First-principles data

crystal  symmetry  functional  remark  result
AuHg₃  Pm3̄n, no. 223  optB88-vdW  doubtful  electronic DOS in a window of about ±0.2 eV centered on the Fermi energy 0.308 states/eV per atom
HfFe2  Fd-3m  PBE  -  electronic DOS in a window of about ±0.2 eV centered on the Fermi energy 0.789 states/eV per atom; spin polarisation near the Fermi level -2.17 %; maximum local spin moment 1.749 μB